Calculated properties

## non-crystalline InGaZnO4 formed by cooling at 270 kelvin per picosecond, Zn atom (bonded to 4 O; 3.75 Å from the defect) at an O vacancy holding two H (charge +2; as one H on metal and a hydroxyl; the missing O was bonded to 2 In and 1 Ga; nearest metals Ga at 1.8 Å, In at 2.4 Å, Zn at 2.9 Å, In at 3.0 Å and In at 3.7 Å)
r2SCAN results
remark: such values missed their lab check; a learned potential made the glass
quadrupole coupling C_Q of ⁶⁷Zn: -12.6 MHz
field-gradient asymmetry η: 0.83